First-principles data

| Crystal | Method | Remark | Thermodynamic threshold (T = 0 K) [eV] |
|---|---|---|---|
| gas-phase dissociative electron attachment e⁻ + In(allyl)2 → In(allyl) + allyl⁻ | PBE0-D3(BJ)//ωB97X-D3(BJ) | not checked against measurements; a structure keeps a stray imaginary mode | -0.10 |